Calculated properties

S2SeY2 [Immm] by AMSET without the carriers' screening of phonons (r2SCAN's bands fitted to HSE06's, with spin-orbit coupling) → share of polar phonons in the pure crystal's scattering of holes at 600 K 98 %, ratio of the best axis's peak power factor with holes at 600 K by AMSET to the worst axis's at that doping 3.2, peak power factor with holes at 600 K by AMSET along the best axis 8.1 μW/(cm K²), conductivity with 10¹⁹ holes per cm³ at 600 K by AMSET 9 S/cm, mobility with 10¹⁹ holes per cm³ at 600 K by AMSET 6 cm²/(V s)
AsCdInS [R3m] by AMSET without the carriers' screening of phonons (r2SCAN's bands fitted to HSE06's, with spin-orbit coupling) → share of polar phonons in the pure crystal's scattering of holes at 600 K 91 %, ratio of the best axis's peak power factor with holes at 600 K by AMSET to the worst axis's at that doping 15.6, peak power factor with holes at 600 K by AMSET along the best axis 15.0 μW/(cm K²), conductivity with 10¹⁹ holes per cm³ at 600 K by AMSET 54 S/cm, mobility with 10¹⁹ holes per cm³ at 600 K by AMSET 34 cm²/(V s)
half-Heusler RhScTe by AMSET without the carriers' screening of phonons (r2SCAN's bands fitted to HSE06's, with spin-orbit coupling) → share of polar phonons in the pure crystal's scattering of holes at 600 K 95 %, ratio of the best axis's peak power factor with holes at 600 K by AMSET to the worst axis's at that doping 1.0, peak power factor with holes at 600 K by AMSET along the best axis 30.9 μW/(cm K²), conductivity with 10¹⁹ holes per cm³ at 600 K by AMSET 163 S/cm, mobility with 10¹⁹ holes per cm³ at 600 K by AMSET 102 cm²/(V s)
tetragonal silver gallium sulfide by AMSET without the carriers' screening of phonons (r2SCAN's bands fitted to HSE06's, with spin-orbit coupling) → share of polar phonons in the pure crystal's scattering of holes at 600 K 90 %, ratio of the best axis's peak power factor with holes at 600 K by AMSET to the worst axis's at that doping 1.6, peak power factor with holes at 600 K by AMSET along the best axis 11.8 μW/(cm K²), conductivity with 10¹⁹ holes per cm³ at 600 K by AMSET 7 S/cm, mobility with 10¹⁹ holes per cm³ at 600 K by AMSET 5 cm²/(V s)
CdI2-type silicon disulfide, temperature: 600, carriers: holes, doping: 19 by r2SCAN meta-GGA → share of polar phonons in the pure crystal's scattering of holes at 600 K 72 %, rate at which polar phonons scatter holes in the pure crystal at 600 K 137.5 per ps, holes' deformation potential 4.1 eV, electronic permittivity, as AMSET was given it 6.2
Ga2P4Sr3 [C2/c] by AMSET without the carriers' screening of phonons (r2SCAN's bands fitted to HSE06's, with spin-orbit coupling) → share of polar phonons in the pure crystal's scattering of holes at 600 K 99 %, ratio of the best axis's peak power factor with holes at 600 K by AMSET to the worst axis's at that doping 2.8, peak power factor with holes at 600 K by AMSET along the best axis 6.5 μW/(cm K²), conductivity with 10¹⁹ holes per cm³ at 600 K by AMSET 32 S/cm, mobility with 10¹⁹ holes per cm³ at 600 K by AMSET 20 cm²/(V s)
Li2InAlTe4 [I-4] by AMSET without the carriers' screening of phonons (r2SCAN's bands fitted to HSE06's, with spin-orbit coupling) → share of polar phonons in the pure crystal's scattering of holes at 600 K 93 %, ratio of the best axis's peak power factor with holes at 600 K by AMSET to the worst axis's at that doping 1.1, peak power factor with holes at 600 K by AMSET along the best axis 10.7 μW/(cm K²), conductivity with 10¹⁹ holes per cm³ at 600 K by AMSET 20 S/cm, mobility with 10¹⁹ holes per cm³ at 600 K by AMSET 13 cm²/(V s)
chalcopyrite cadmium silicon arsenide [I-42d] by AMSET without the carriers' screening of phonons (r2SCAN's bands fitted to HSE06's, with spin-orbit coupling) → share of polar phonons in the pure crystal's scattering of holes at 600 K 94 %, ratio of the best axis's peak power factor with holes at 600 K by AMSET to the worst axis's at that doping 1.1, peak power factor with holes at 600 K by AMSET along the best axis 26.4 μW/(cm K²), conductivity with 10¹⁹ holes per cm³ at 600 K by AMSET 98 S/cm, mobility with 10¹⁹ holes per cm³ at 600 K by AMSET 61 cm²/(V s)